- La(SO4)(OH) (space group P21/c, no. 14): r2SCAN formation energy per atom -2.30 eV per atom
- Y2PdZn16 (space group R3m, no. 160): r2SCAN formation energy per atom -0.33 eV per atom
- GaTeSe2 (space group P1, no. 1): r2SCAN+rVV10 formation energy per atom -0.34 eV per atom
- YTe2 (space group C2/m): r2SCAN+rVV10 formation energy per atom -1.37 eV per atom
- Cu3Mn3O8 (space group R-3m, no. 166): r2SCAN+U formation energy per atom -1.45 eV per atom
- AgCN4H4 (space group P-1, no. 2): r2SCAN+rVV10 formation energy per atom 0.08 eV per atom
- Y3Pd (space group Pnma): r2SCAN formation energy per atom -0.48 eV per atom
- NaPu5Br12 (space group C2/m, no. 12): r2SCAN+rVV10 formation energy per atom -1.83 eV per atom
- Ti3VAl2N2 (space group P3m1, no. 156): r2SCAN formation energy per atom -1.18 eV per atom
- Tl2Cu(SeO4)2·6H2O (space group P21/c, no. 14): r2SCAN+U formation energy per atom -1.03 eV per atom
- Ag2CdSnS4 (space group Pm, no. 6): r2SCAN+rVV10 formation energy per atom -0.37 eV per atom; vs experiment: Ag2CdSnS4 (phase not stated): formation enthalpy -383.3 kJ/mol (298 K)
- MnH2S2 (space group C2/m): r2SCAN+rVV10 formation energy per atom -0.47 eV per atom